When Zn-site Al in zinc-blende ZnSe (space group F-43m, cubic) (in the q = +1 charge state) is calculated with HSE06, the radial distance R of the 4 nearest Se atoms from Al is 2.42 Å and the force constant k of the Al–Se stretch (4 nearest Se atoms) is 5.7 eV/Å².